DFT results

[DFT (r2SCAN)] CoIr (Pnma): average volume per atom = 12.6 Å³/atom